{"compound": "amorphous Si3N4 with F and NH surface densities of 4.3 and 4.3 nm⁻², respectively", "system": "reaction N-H* + RuO4 → N-RuO3(OH)*, cell footprint 1.16 nm², gas pressure set to 10 Pa", "method": "transition-state theory on HSE06-D3(BJ)//r2SCAN+rVV10", "remark": "r2SCAN+rVV10 missed its lab check on sticking probabilities; a lower path may exist; a structure isn't fully relaxed; its edge-sharing tetrahedra may be unusually reactive; one patch of a glass that a learned potential made; the product can fall back, so it assumes a further step that takes 1 s; the slab has a lower form; with estimated vibrations", "log₁₀ of the net reaction rate per surface site (s⁻¹) at 150 °C, side reactions ignored": -22.8, "log₁₀ of the net reaction rate per surface site (s⁻¹) at 250 °C, side reactions ignored": -21.0, "log₁₀ of the net reaction rate per surface site (s⁻¹) at 350 °C, side reactions ignored": -19.7, "log₁₀ of the net reaction rate per surface site (s⁻¹) at 450 °C, side reactions ignored": -18.8}